Within GGA-PBEsol, a two-dimensional (2D) nanosheet of 1T-TiSSe (number of layers: 3) is found to have a work function of 5.56 eV.